Q: What does PBEsol give for orthorhombic ordered YTe1.25Se0.75 [Fmm2, No. 42]?
A: The polycrystalline transverse sound velocity is 2.270 km s⁻¹ and the elastic Debye temperature θD is 255.6 K.

Task: estimate the GFN1-xTB (tight binding) result for Al2Ga4PAs5 [Pmm2].
Answer: polycrystalline transverse sound velocity 2.574 km s⁻¹ and elastic Debye temperature θD 300.5 K

Task: estimate the PBEsol result for monoclinic ordered CsK0.5Rb0.5AgSb [Pm, No. 6].
Answer: polycrystalline transverse sound velocity 1.184 km s⁻¹ and elastic Debye temperature θD 117.8 K

Task: estimate the HISS result for monoclinic ordered LaAlSe0.5S1.5 [Pm, No. 6].
Answer: polycrystalline transverse sound velocity 3.058 km s⁻¹ and elastic Debye temperature θD 356.3 K

Q: What does PBEsol give for orthorhombic Co3Hf2In3Zn3Zr [Imm2, No. 44]?
A: The polycrystalline transverse sound velocity is 2.022 km s⁻¹ and the elastic Debye temperature θD is 270.8 K.

Q: What does PET-OMat-S (machine-learned potential) give for triclinic AgCuSe2SiTe2Zn [P1, No. 1]?
A: The polycrystalline transverse sound velocity is 1.916 km s⁻¹ and the elastic Debye temperature θD is 215.6 K.

Task: estimate the SevenNet-0 (machine-learned potential) result for triclinic ordered Zn0.25Cd0.75P2 [P1, No. 1].
Answer: polycrystalline transverse sound velocity 1.788 km s⁻¹ and elastic Debye temperature θD 211.1 K

Task: estimate the PBEsol result for monoclinic rubidium lanthanum yttrium oxide Rb2LaYO4 [P2/m, No. 10].
Answer: polycrystalline transverse sound velocity 2.840 km s⁻¹ and elastic Debye temperature θD 359.0 K